We ran LAK on AlGa3PBi2Sb (Cm, no. 8) (remark: doubtful: it includes the strain energy of another functional's geometry) and found that its enthalpy of mixing ΔH_mix from the I-42m end members Ga4PBi2Sb and Al4PBi2Sb is 1.914 meV atom⁻¹.